Q: What does r2SCAN+D3, Reuss's bound, as under hydrostatic pressure give for calcite CCaO₃?
A: The incompressibility is 81 GPa.
In the lab, CCaO3 (R-3c) shows a bulk modulus of 74.7 GPa (adiabatic).

Q: What does HSE06 hybrid DFT give for AsGa (remark: of the electrons alone, at long wavelengths)?
A: The refractive index is 3.31 and the birefringence Δn is 0.000.
When it is measured, the refractive index is 3.5.